First-principles data

Within HSE06, wurtzite-type GaN with beryllium substituted on 8.33% and titanium on 8.33% of the cation sites (zero stress, single Ga$_{40}$Be$_{4}$Ti$_{4}$N$_{48}$ SQS, monodomain state) (remark: not checked against measurements) is found to have a piezoelectric stress coefficient e$_{33}$ of 0.73 C/m2, a piezoelectric stress coefficient e$_{31}$ of -0.31 C/m2, a piezoelectric stress coefficient e$_{15}$ of -0.19 C/m2 and an e31,f of -0.51 C/m2.
polar orthorhombic (Pca21) Hf0.5Zr0.5O2 with Lu on 6.25% of the cation sites and compensating vacancies on 1.56% of the O sites ((001) film at -2% biaxial strain, one quasi-random Hf15Zr15Lu2O63 cell, single domain, axis 1 the long one and 3 along the polarization as counted from fluorite) was studied in r²SCAN (remark: not checked against measurements), where its piezoelectric stress coefficient e$_{33}$ equals -0.59 C/m2, its piezoelectric stress coefficient e$_{31}$ equals -0.67 C/m2, its piezoelectric stress coefficient e$_{32}$ equals -1.53 C/m2, its piezoelectric stress coefficient e$_{15}$ equals -0.01 C/m2 and its piezoelectric stress coefficient e$_{24}$ equals 0.79 C/m2.
wurtzite-type AlN with magnesium substituted on 8.33% and silicon on 8.33% of the cation sites ((0001) film, +1% epitaxial strain, one Al$_{40}$Mg$_{4}$Si$_{4}$N$_{48}$ SQS supercell, single-domain state) was studied in LDA (remark: not checked against measurements), where its piezoelectric stress coefficient e$_{33}$ equals 1.85 C/m2, its piezoelectric stress coefficient e$_{31}$ equals -0.60 C/m2, its piezoelectric stress coefficient e$_{15}$ equals -0.30 C/m2 and its e31,f equals -1.24 C/m2.
Within HSE06, wurtzite Al0.75Sc0.25N with Zn on 2.08% of the cation sites and O on 2.08% of the anion sites (stress-free, one quasi-random Al35Sc12ZnN47O cell, single domain) (remark: not checked against measurements) is found to have a piezoelectric stress coefficient e$_{33}$ of 2.26 C/m2, a piezoelectric stress coefficient e$_{31}$ of -0.71 C/m2, a piezoelectric stress coefficient e$_{15}$ of -0.28 C/m2 and an e31,f of -1.90 C/m2.
ZrO$_{2}$ (Pca2₁) (monodomain (001) film at a biaxial strain of -1%, Voigt axes set with 1 on the long axis and 3 on the polarization vector counted from the fluorite structure) was studied in r2SCAN+rVV10 (remark: not checked against measurements), where its piezoelectric stress coefficient e$_{33}$ equals -1.33 C/m2, its piezoelectric stress coefficient e$_{31}$ equals -1.23 C/m2, its piezoelectric stress coefficient e$_{32}$ equals -1.91 C/m2, its piezoelectric stress coefficient e$_{15}$ equals -0.15 C/m2 and its piezoelectric stress coefficient e$_{24}$ equals 0.79 C/m2.
Within PBEsol, wurtzite GaN with 16.7% La on the cation sublattice (zero stress, single Ga$_{40}$La$_{8}$N$_{48}$ SQS, monodomain state) (remark: not checked against measurements) is found to have a piezoelectric stress coefficient e$_{33}$ of 0.97 C/m2, a piezoelectric stress coefficient e$_{31}$ of -0.55 C/m2, a piezoelectric stress coefficient e$_{15}$ of -0.45 C/m2 and an e31,f of -0.91 C/m2.
Within r²SCAN, the polar Pca2₁ phase of HfO$_{2}$ with 3.12 cat.% Mg and compensating vacancies on 1.56% of O sites (single-domain (111) epitaxial film at -3% in-plane biaxial strain, single Hf$_{31}$MgO$_{63}$ SQS, 1 ∥ long axis, 3 ∥ polarization defined relative to the fluorite phase) (remark: not checked against measurements) is found to have a piezoelectric stress coefficient e$_{33}$ of -1.69 C/m2, a piezoelectric stress coefficient e$_{31}$ of -1.14 C/m2, a piezoelectric stress coefficient e$_{32}$ of -1.54 C/m2, a piezoelectric stress coefficient e$_{15}$ of -0.16 C/m2 and a piezoelectric stress coefficient e$_{24}$ of 0.71 C/m2.
wurtzite Al$_{0.75}$Sc$_{0.25}$N with 16.7% Y on the cation sublattice ((0001) film, +1% epitaxial strain, one Al$_{28}$Sc$_{12}$Y$_{8}$N$_{48}$ SQS supercell, single-domain state) was studied in r2SCAN+rVV10 (remark: not checked against measurements), where its piezoelectric stress coefficient e$_{33}$ equals 2.80 C/m2, its piezoelectric stress coefficient e$_{31}$ equals -0.74 C/m2, its piezoelectric stress coefficient e$_{15}$ equals -0.24 C/m2 and its e31,f equals -2.70 C/m2.
wurtzite AlN with 20.8% Sc on the cation sublattice (zero stress, single Al$_{38}$Sc$_{10}$N$_{48}$ SQS, monodomain state) was studied in LDA, where its piezoelectric stress coefficient e$_{33}$ equals 2.27 C/m2, its piezoelectric stress coefficient e$_{31}$ equals -0.76 C/m2, its piezoelectric stress coefficient e$_{15}$ equals -0.32 C/m2 and its e31,f equals -1.94 C/m2.
the polar Pca2₁ phase of HfO$_{2}$ with 6.25 cat.% Er and compensating vacancies on 1.56% of O sites (single-domain (001) epitaxial film at +2% in-plane biaxial strain, single Hf$_{30}$Er$_{2}$O$_{63}$ SQS, 1 ∥ long axis, 3 ∥ polarization defined relative to the fluorite phase) was studied in r²SCAN (remark: not checked against measurements), where its piezoelectric stress coefficient e$_{33}$ equals -2.00 C/m2, its piezoelectric stress coefficient e$_{31}$ equals -3.38 C/m2, its piezoelectric stress coefficient e$_{32}$ equals -1.89 C/m2, its piezoelectric stress coefficient e$_{15}$ equals -0.66 C/m2 and its piezoelectric stress coefficient e$_{24}$ equals 0.34 C/m2.
Within r2SCAN+rVV10, wurtzite-type AlN with beryllium substituted on 4.17% and hafnium on 4.17% of the cation sites (zero stress, single Al$_{44}$Be$_{2}$Hf$_{2}$N$_{48}$ SQS, monodomain state) (remark: not checked against measurements) is found to have a piezoelectric stress coefficient e$_{33}$ of 1.64 C/m2, a piezoelectric stress coefficient e$_{31}$ of -0.59 C/m2, a piezoelectric stress coefficient e$_{15}$ of -0.29 C/m2 and an e31,f of -1.12 C/m2.
the polar Pca2₁ phase of HfO$_{2}$ with 6.25 cat.% Cr and compensating vacancies on 1.56% of O sites (σ = 0, Hf$_{30}$Cr$_{2}$O$_{63}$ SQS (one configuration), monodomain, direction 1 = longest axis, direction 3 = +P defined from the fluorite structure) was studied in PBEsol (remark: not checked against measurements), where its piezoelectric stress coefficient e$_{33}$ equals -1.38 C/m2, its piezoelectric stress coefficient e$_{31}$ equals -1.29 C/m2, its piezoelectric stress coefficient e$_{32}$ equals -1.20 C/m2, its piezoelectric stress coefficient e$_{15}$ equals -0.22 C/m2 and its piezoelectric stress coefficient e$_{24}$ equals 0.57 C/m2.
Within PBEsol, wurtzite GaN with La on 16.7% of the cation sites ((0001) film at 0% biaxial strain, one quasi-random Ga40La8N48 cell, single domain) (remark: not checked against measurements) is found to have a piezoelectric stress coefficient e$_{33}$ of 0.97 C/m2, a piezoelectric stress coefficient e$_{31}$ of -0.55 C/m2, a piezoelectric stress coefficient e$_{15}$ of -0.45 C/m2 and an e31,f of -0.91 C/m2.
wurtzite AlN doped with 8.33% In on the cation sites, with the dopants aligned in continuous columns along the c axis (relaxed lattice, Al$_{44}$In$_{4}$N$_{48}$ simulation cell, single ferroelectric domain) was studied in r²SCAN (remark: not checked against measurements), where its piezoelectric stress coefficient e$_{33}$ equals 1.39 C/m2, its piezoelectric stress coefficient e$_{31}$ equals -0.58 C/m2, its piezoelectric stress coefficient e$_{15}$ equals -0.32 C/m2 and its e31,f equals -0.96 C/m2.
Pca2₁ Hf$_{0.5}$Zr$_{0.5}$O$_{2}$ with La on 12.5% and Ta on 12.5% of the cation sites (σ = 0, Hf$_{12}$Zr$_{12}$La$_{4}$Ta$_{4}$O$_{64}$ SQS (one configuration), monodomain, direction 1 = longest axis, direction 3 = +P defined from the fluorite structure) was studied in r2SCAN+rVV10 (remark: not checked against measurements; the polar phase is strongly distorted), where its piezoelectric stress coefficient e$_{33}$ equals -2.81 C/m2, its piezoelectric stress coefficient e$_{31}$ equals -2.83 C/m2, its piezoelectric stress coefficient e$_{32}$ equals -2.39 C/m2, its piezoelectric stress coefficient e$_{15}$ equals -0.42 C/m2 and its piezoelectric stress coefficient e$_{24}$ equals 1.12 C/m2.
the polar Pca2₁ phase of Hf$_{0.5}$Zr$_{0.5}$O$_{2}$ with 3.12 cat.% Ba and compensating vacancies on 1.56% of O sites (single-domain (111) epitaxial film at +2% in-plane biaxial strain, single Zr$_{16}$Hf$_{15}$BaO$_{63}$ SQS, 1 ∥ long axis, 3 ∥ polarization defined relative to the fluorite phase) was studied in r²SCAN (remark: not checked against measurements), where its piezoelectric stress coefficient e$_{33}$ equals -1.51 C/m2, its piezoelectric stress coefficient e$_{31}$ equals -3.07 C/m2, its piezoelectric stress coefficient e$_{32}$ equals -2.07 C/m2, its piezoelectric stress coefficient e$_{15}$ equals -0.58 C/m2 and its piezoelectric stress coefficient e$_{24}$ equals 0.51 C/m2.
the polar Pca2₁ phase of ZrO$_{2}$ with 12.5 cat.% Y and compensating vacancies on 3.12% of O sites (σ = 0, Zr$_{28}$Y$_{4}$O$_{62}$ SQS (one configuration), monodomain, direction 1 = longest axis, direction 3 = +P defined from the fluorite structure) was studied in HSE06 (remark: not checked against measurements; a more distorted form of the stress-free polar phase is lower), where its piezoelectric stress coefficient e$_{33}$ equals -0.73 C/m2, its piezoelectric stress coefficient e$_{31}$ equals -0.70 C/m2, its piezoelectric stress coefficient e$_{32}$ equals -1.11 C/m2, its piezoelectric stress coefficient e$_{15}$ equals -0.04 C/m2 and its piezoelectric stress coefficient e$_{24}$ equals 0.69 C/m2.
Pca2₁ ZrO$_{2}$ with Gd on 3.12% and Ta on 3.12% of the cation sites (σ = 0, Zr$_{30}$GdTaO$_{64}$ SQS (one configuration), monodomain, direction 1 = longest axis, direction 3 = +P defined from the fluorite structure) was studied in PBEsol (remark: not checked against measurements), where its piezoelectric stress coefficient e$_{33}$ equals -1.61 C/m2, its piezoelectric stress coefficient e$_{31}$ equals -1.68 C/m2, its piezoelectric stress coefficient e$_{32}$ equals -1.80 C/m2, its piezoelectric stress coefficient e$_{15}$ equals -0.26 C/m2 and its piezoelectric stress coefficient e$_{24}$ equals 0.80 C/m2.
wurtzite-type GaN with calcium substituted on 16.7% and titanium on 16.7% of the cation sites ((0001) film, +2% epitaxial strain, one Ga$_{32}$Ca$_{8}$Ti$_{8}$N$_{48}$ SQS supercell, single-domain state) was studied in r2SCAN+rVV10 (remark: not checked against measurements), where its piezoelectric stress coefficient e$_{33}$ equals 1.52 C/m2, its piezoelectric stress coefficient e$_{31}$ equals -0.26 C/m2, its piezoelectric stress coefficient e$_{15}$ equals -0.15 C/m2 and its e31,f equals -0.98 C/m2.
Pca21-phase ZrO$_{2}$ doped with 3.12% Gd and 3.12% Sc (cation-site basis) and containing 1.56% compensating O vacancies (O-site basis) (σ = 0, Zr$_{30}$GdScO$_{63}$ SQS (one configuration), monodomain, direction 1 = longest axis, direction 3 = +P defined from the fluorite structure) was studied in r²SCAN (remark: not checked against measurements), where its piezoelectric stress coefficient e$_{33}$ equals -1.30 C/m2, its piezoelectric stress coefficient e$_{31}$ equals -1.61 C/m2, its piezoelectric stress coefficient e$_{32}$ equals -1.65 C/m2, its piezoelectric stress coefficient e$_{15}$ equals -0.25 C/m2 and its piezoelectric stress coefficient e$_{24}$ equals 0.74 C/m2.
wurtzite-type Al$_{0.75}$Sc$_{0.25}$N containing Hf at 6.25% of cation sites and charge-balancing cation vacancies at 2.08% of cation sites ((0001) film, +1% epitaxial strain, one Al$_{32}$Sc$_{12}$Hf$_{3}$N$_{48}$ SQS supercell, single-domain state) was studied in r2SCAN+rVV10 (remark: not checked against measurements), where its piezoelectric stress coefficient e$_{33}$ equals 2.97 C/m2, its piezoelectric stress coefficient e$_{31}$ equals -0.65 C/m2, its piezoelectric stress coefficient e$_{15}$ equals -0.15 C/m2 and its e31,f equals -2.53 C/m2.
Within LDA, wurtzite-type AlN with zinc substituted on 16.7% and silicon on 16.7% of the cation sites ((0001) film, +2% epitaxial strain, one Al$_{32}$Zn$_{8}$Si$_{8}$N$_{48}$ SQS supercell, single-domain state) (remark: not checked against measurements) is found to have a piezoelectric stress coefficient e$_{33}$ of 1.71 C/m2, a piezoelectric stress coefficient e$_{31}$ of -0.45 C/m2, a piezoelectric stress coefficient e$_{15}$ of -0.23 C/m2 and an e31,f of -1.01 C/m2.
wurtzite Al$_{0.67}$Sc$_{0.33}$N with Be on 8.33% of the cation sites and O on 8.33% of the anion sites (zero stress, single Al$_{28}$Sc$_{16}$Be$_{4}$N$_{44}$O$_{4}$ SQS, monodomain state) was studied in HSE06 (remark: not checked against measurements; functionals disagree widely), where its piezoelectric stress coefficient e$_{33}$ equals 2.51 C/m2.
Within HSE06, wurtzite-type AlN with lithium substituted on 12.5% and silicon on 25% of the cation sites (zero stress, single Al$_{30}$Si$_{12}$Li$_{6}$N$_{48}$ SQS, monodomain state) (remark: not checked against measurements) is found to have a piezoelectric stress coefficient e$_{33}$ of 1.51 C/m2, a piezoelectric stress coefficient e$_{31}$ of -0.50 C/m2, a piezoelectric stress coefficient e$_{15}$ of -0.27 C/m2 and an e31,f of -0.93 C/m2.
Within PBEsol, wurtzite-type GaN with zinc substituted on 4.17% and hafnium on 4.17% of the cation sites (zero stress, single Ga$_{44}$Zn$_{2}$Hf$_{2}$N$_{48}$ SQS, monodomain state) (remark: not checked against measurements) is found to have a piezoelectric stress coefficient e$_{33}$ of 0.84 C/m2, a piezoelectric stress coefficient e$_{31}$ of -0.44 C/m2, a piezoelectric stress coefficient e$_{15}$ of -0.29 C/m2 and an e31,f of -0.67 C/m2.
Within r²SCAN, wurtzite GaN with Mg on 6.25% of the cation sites and Mo on 2.08% of the cation sites (stress-free, one quasi-random Ga44Mg3MoN48 cell, single domain) (remark: not checked against measurements) is found to have a piezoelectric stress coefficient e$_{33}$ of 0.78 C/m2, a piezoelectric stress coefficient e$_{31}$ of -0.42 C/m2, a piezoelectric stress coefficient e$_{15}$ of -0.26 C/m2 and an e31,f of -0.62 C/m2.
Within LDA, wurtzite-type GaN with lithium substituted on 8.33% and silicon on 16.7% of the cation sites (zero stress, single Ga$_{36}$Si$_{8}$Li$_{4}$N$_{48}$ SQS, monodomain state) (remark: not checked against measurements) is found to have a piezoelectric stress coefficient e$_{33}$ of 0.85 C/m2, a piezoelectric stress coefficient e$_{31}$ of -0.41 C/m2, a piezoelectric stress coefficient e$_{15}$ of -0.31 C/m2 and an e31,f of -0.61 C/m2.
Within PBEsol, wurtzite AlN with Zn on 4.17% of the cation sites and O on 4.17% of the anion sites (zero stress, single Al$_{46}$Zn$_{2}$N$_{46}$O$_{2}$ SQS, monodomain state) (remark: not checked against measurements) is found to have a piezoelectric stress coefficient e$_{33}$ of 1.56 C/m2, a piezoelectric stress coefficient e$_{31}$ of -0.60 C/m2, a piezoelectric stress coefficient e$_{15}$ of -0.34 C/m2 and an e31,f of -1.08 C/m2.
oxygen-deficient wurtzite ZnO (4.17% of O sites vacant, no charge compensation) (relaxed lattice, Zn$_{48}$O$_{46}$ simulation cell, single ferroelectric domain) was studied in r²SCAN (remark: not checked against measurements), where its piezoelectric stress coefficient e$_{33}$ equals 1.19 C/m2, its piezoelectric stress coefficient e$_{31}$ equals -0.54 C/m2, its piezoelectric stress coefficient e$_{15}$ equals -0.42 C/m2 and its e31,f equals -1.13 C/m2.
wurtzite GaN with Sc on 41.7% of the cation sites ((0001) film at +1% biaxial strain, one quasi-random Ga28Sc20N48 cell, single domain) was studied in LDA (remark: not checked against measurements), where its piezoelectric stress coefficient e$_{33}$ equals 2.60 C/m2, its piezoelectric stress coefficient e$_{31}$ equals -0.59 C/m2, its piezoelectric stress coefficient e$_{15}$ equals -0.21 C/m2 and its e31,f equals -2.63 C/m2.
wurtzite GaN with Y on 16.7% of the cation sites (stress-free, one quasi-random Ga40Y8N48 cell, single domain) was studied in r²SCAN (remark: not checked against measurements), where its piezoelectric stress coefficient e$_{33}$ equals 1.29 C/m2, its piezoelectric stress coefficient e$_{31}$ equals -0.55 C/m2, its piezoelectric stress coefficient e$_{15}$ equals -0.33 C/m2 and its e31,f equals -1.06 C/m2.
wurtzite Al$_{0.83}$Sc$_{0.17}$N with 16.7% Gd on the cation sublattice (zero stress, single Al$_{32}$Sc$_{8}$Gd$_{8}$N$_{48}$ SQS, monodomain state) was studied in LDA (remark: not checked against measurements), where its piezoelectric stress coefficient e$_{33}$ equals 2.30 C/m2, its piezoelectric stress coefficient e$_{31}$ equals -0.74 C/m2, its piezoelectric stress coefficient e$_{15}$ equals -0.38 C/m2 and its e31,f equals -2.10 C/m2.